Calculated properties

When Mg₄Au₂Sn (No. 166) is calculated with PET-MAD-S 1.6 (machine-learned potential), the Voigt–Reuss–Hill shear modulus is 20.49 GPa, the VRH Young's modulus is 55.38 GPa, the C11 is 102.0 GPa, the C12 is 60.43 GPa, the C13 is 41.78 GPa and the C33 is 78.94 GPa. We ran AM05 on the neutral point defect Cᵢ in Hf₄Nb₂Al₃C₃ (No. 15) (24 atoms/cell) and found that its electronic density of states near the Fermi level (within about 0.4 eV) is 0.373 states/eV per atom. We ran r2SCAN+D3(BJ) on the neutral point defect V_As (site 3 of 4) in Te₃As₄ (No. 12) (arsenic-rich, 42 atoms/cell) (remark: doubtful: it includes the strain energy of another functional's geometry) and found that its energy of formation is 1.71 eV. We ran DFT-HSE06 on the (100) surface of BaMg2As2 (I4/mmm) (12.9 Å film) and found that its surface energy per unit area is 0.91 J/m^2. We ran DFT-r2SCAN on RuNbO₄ (No. 113) and found that its cell parameter a is 4.789 angstrom, its c lattice constant is 5.791 angstrom, its ρ is 6.450 g/cm^3, its mean nearest-neighbor separation is 1.971 angstrom and its minimum interatomic distance is 1.939 angstrom. When the neutral point defect V_Ti in ScTi₃ (No. 194) (24 atoms/cell) is calculated with vdW-DF3-opt1, the electronic density of states near the Fermi level (within about 0.4 eV) is 1.421 states/eV per atom. We ran r2SCAN+SOC on ordered Zr₁.₇₅Ti₀.₂₅Co (No. 12) (two solute atoms near each other) (remark: doubtful: it includes the strain energy of another functional's geometry) and found that its pair binding energy (negative = bound) is -0.061 eV. When the (110) surface of V₂AuS₄ (No. 44) (15.3 Å thin film) is calculated with DFT-PBEsol, the WF is 4.77 eV. When Ti substituting for Ir (site 1 of 2) in NbIr (Pmma) (1 in 12) is calculated with r2SCAN+D3(BJ)-ATM+SOC (remark: doubtful: the average over energy may be far from the value at the Fermi level itself, and can even change the other way), the electronic density of states near the Fermi level (within about 0.4 eV) is 0.831 states/eV per atom. When NbSn2S4Se2 (C2/m) is calculated with TM (remark: doubtful: it includes the strain energy of another functional's geometry), the formation energy is -0.63 eV per atom. When the point defect Fe_Ni in HfNiSi₂ (No. 129) (sublattice concentration 1/8) is calculated with DFT-r2SCAN, the electronic density of states near the Fermi level (within about 0.4 eV) is 0.536 states/eV per atom. We ran DFT-r2SCAN on the neutral point defect V_Se in a sheet of ordered GeS₀.₅Se₀.₅ (32 atoms/cell) and found that its E_vac − E_CBM is 3.75 eV. When the point defect Sn_Al (site 1 of 2) in TiNbAl₂ (No. 119) (sublattice concentration 1/18) is calculated with DFT-HSE06, the electronic density of states near the Fermi level (within about 0.4 eV) is 0.495 states/eV per atom. When K3MoO3F3 (R3) is calculated with DFT-r2SCAN, the computed widest gap in the density of states around E_F is 4.454 eV and the computed highest occupied to lowest unoccupied eigenvalue gap is 4.454 eV. When Rh substituting for W in WO3 (P4/nmm) (1 in 8) is calculated with DFT-HSE06 (remark: doubtful: the cell isn't fully relaxed), the computed widest gap in the density of states around E_F is 0.772 eV, the computed highest occupied to lowest unoccupied eigenvalue gap is 0.024 eV, the net spin magnetisation per cell is 3 μB and the maximum spin magnetic moment on a single atom is 0.935 μB. When WO3 (P21/c) is measured, the band gap is 2.8 eV (n-type). When SrMgGaGe₂ (No. 119) is calculated with DFT-PBEsol, the computed band-gap energy is 0.00 eV. We ran r2SCAN0 on ordered CrSn₀.₅Si₁.₅ (No. 5) (remark: doubtful) and found that its computed band-gap energy is 1.13 eV. When Sr₃Au₄Cu₂ (No. 12) is calculated with PET-OMat-S (machine-learned potential), the Voigt–Reuss–Hill shear modulus is 19.70 GPa, the VRH Young's modulus is 52.05 GPa, the Hill-averaged Poisson ratio is 0.321, the longitudinal acoustic velocity (polycrystalline average) is 2.931 km/s, the aggregate shear-wave velocity V_S is 1.504 km/s and the θ_D from elastic constants is 171.6 K. We ran LAK on a freestanding sheet of InGaS₃ (No. 36) (2L) and found that its ionization energy is 7.21 eV. When Te substituting for P in NiAs-type AlP (P63/mmc) (1 in 18) is calculated with PET-MAD-S 1.6 (machine-learned potential), the energy of substitution is 0.34 eV. When a freestanding sheet of PdNb₂S₆ (No. 12) (1L nanosheet) is calculated with rev-vdW-DF2, the cleaving energy is 0.38 J/m^2. When BaSrZn₆In (No. 156) is calculated with DFT-HSE06, the formation energy is -0.20 eV per atom. When the (110) surface of GaAlSb2 (I-42d) (8.7 Å film) is calculated with PET-OMAD-S+D3(BJ) (machine-learned potential), the surface energy per unit area is 0.81 J/m^2. When the point defect Co_Ni in Mn₂Rh₉Ni (No. 123) (sublattice concentration 1/4) is calculated with MACE-MPA-0 (machine-learned potential), the energy of substitution is 0.08 eV. We ran DFT-PBEsol on Na₂CdSiS₄ (No. 121) and found that its hole effective mass m_h* harmonically averaged over directions is 1.094 m_0. We ran DFT-HSE06 on the (001) surface of CsBeF₃ (No. 19) (19.4 Å thin film) and found that its computed band-gap energy is 8.25 eV. We ran TM on Rb₂CdNiF₆ (No. 225) (remark: not the ground state) and found that its maximum spin magnetic moment on a single atom is 1.725 μB. We ran DFT (LDA) on the (110) surface of RuIr (No. 141) (8.1 Å thin film) and found that its computed band-gap energy is 0.00 eV. When the neutral point defect V_C (site 1 of 3) in Ti₅Nb₃C₄ (No. 8) (relative to the pure elements, supercell of 24 atoms) is calculated with DFT-PBEsol, the energy of formation is 2.69 eV. When the neutral point defect Co_Rh in TaRhCoZn (No. 119) (relative to the pure elements, supercell of 32 atoms) is calculated with DFT-r2SCAN, the energy of formation is 1.00 eV. We ran DFT-r2SCAN on Ta₂Ti₃WRu₆ (No. 71) and found that its cell volume per atom is 15.0 Å3/atom. When Zn₄Se₅O₃ (No. 215) is calculated with mBEEF (remark: doubtful: the cell and its end members may not have kept one structure), the formation energy referenced to the Fm3̄m phases of ZnO₂ and ZnSe₂ is 121.3 meV per atom.